DFT results

Ca₂N₂I (space group #15) / DFT-PBEsol / formation energy -1.12 eV per atom
NiCo₁₀Fe (space group #25) / OFR2 (remark: doubtful: it includes the strain energy of another functional's geometry) / formation energy 0.01 eV per atom
InCd₂Ag₃Ba₃Ge₆ (space group #22) / PET-OMat-S (machine-learned potential) / formation energy -0.37 eV per atom
Cu₃Zr₄ (space group #139) / SOGGA / formation energy -0.12 eV per atom